With SCAN, we obtain for a (10-10)-oriented surface of barium zirconium niobium oxide (BaZrNb2O8) (No. 164) (5.1 Å thick) a CBM depth below vacuum of 4.8 eV. With r²SCAN+rVV10, we obtain for a neutral Cs vacancy in Cs2PbCl2At2 (I4/mmm) (35-atom cell, from the pure elements) (remark: doubtful: it includes the strain energy of another functional's geometry) a defect formation energy of 4.6 eV. Calculations on the (100) surface of SrCoRuGe2 (I-4m2) (4.1 Å film) with PBEsol+SOC yield a WF of 3.8 eV. With r²SCAN, we obtain for neutral Ar in an interstitial position in BaPtAs2O8 (No. 12) (36-atom supercell, referenced to the pure elements) a defect formation energy of 1.9 eV. With HSEsol, we obtain for the Al2TeSe4(100) surface (No. 87) (11.2 Å thick) a calculated direct gap Eg,dir of 2.039 eV. With GGA-PBEsol, we obtain for a neutral vacancy on the O sublattice (site 1 of 3) in strontium lead hafnium oxide (SrPbHf2O6) (No. 44) (30-atom supercell, referenced to the pure elements) a defect formation energy of 6.0 eV. With GGA-PBEsol, we obtain for In on the Sb site in scandium tin antimonide (Sc10Sn3Sb3) (No. 157) (sublattice concentration 1/9) a D(E) averaged from about 0.4 eV below to about 0.4 eV above EF of 0.828 states/eV per atom. With r²SCAN, we obtain for K2TeBr4 (No. 139) a heat of formation of -1.4 eV/atom. Calculations on La2Fe2SiGe3 (Pm) with HISS yield a D(E) averaged from about 0.4 eV below to about 0.4 eV above EF of 0.341 states/eV per atom. With SevenNet-l3i5+D3(BJ) (machine-learned potential), we obtain for Sn3Si3N8 (Imm2) a B0 of 236 GPa. Calculations on a (010)-oriented surface of WRuCu2Al6 intermetallic (No. 38) (8.5 Å thick) with GGA-PBEsol yield a WF of 4.5 eV. With LDA (VWN), we obtain for CaZrN2 (Imma) a D(E) averaged from about 0.4 eV below to about 0.4 eV above EF of 0.138 states/eV per atom.